Calculations on TlPt2Se3 (P63mc) with r2SCAN with spin-orbit coupling yield a VB-edge spin splitting Δv from r2SCAN of 1 meV, a r2SCAN spin splitting at the conduction band minimum of 12 meV and a valley splitting energy at the top of the valence band with the r2SCAN meta-GGA of 0.000 meV.
With r2SCAN with spin-orbit coupling, we obtain for Ag2PtBr6 (P-31m) a VB-edge spin splitting Δv from r2SCAN of 0.000 meV, a r2SCAN Rashba coefficient αR at the valence band maximum of 0.00 eV Å, a r2SCAN spin splitting at the conduction band minimum of 0.000 meV, a r2SCAN Rashba coefficient αR at the CBM of 0.00 eV Å and a valley splitting energy at the top of the valence band with the r2SCAN meta-GGA of 0.000 meV.
Calculations on CsTlTe (P6₃mc, #186) with r2SCAN with spin-orbit coupling yield a VB-edge spin splitting Δv from r2SCAN of 276 meV, a r2SCAN spin splitting at the conduction band minimum of 0.000 meV, a r2SCAN Rashba coefficient αR at the CBM of 0.07 eV Å, a fraction of the CBM spin texture along a single axis (r2SCAN) of 50 % and a valley splitting energy at the top of the valence band with the r2SCAN meta-GGA of 276 meV.
Calculations on Hf₂Ge₂Te₅Se (Cm, #8) with r2SCAN with spin-orbit coupling yield a VB-edge spin splitting Δv from r2SCAN of 3 meV, a r2SCAN Rashba coefficient αR at the valence band maximum of 0.16 eV Å, a fraction of the valence-band-edge spin texture along a single axis (r2SCAN) of 96 %, a r2SCAN overall share of valence-band-edge spins along a single axis of 91 % and a r2SCAN spin splitting at the conduction band minimum of 0.000 meV.
With r2SCAN with spin-orbit coupling, we obtain for KSnP (P3m1, #156) a VB-edge spin splitting Δv from r2SCAN of 7 meV, a r2SCAN Rashba coefficient αR at the valence band maximum of 0.09 eV Å, a fraction of the valence-band-edge spin texture along a single axis (r2SCAN) of 50 %, a r2SCAN spin splitting at the conduction band minimum of 52 meV and a valley splitting energy at the top of the valence band with the r2SCAN meta-GGA of 0.000 meV.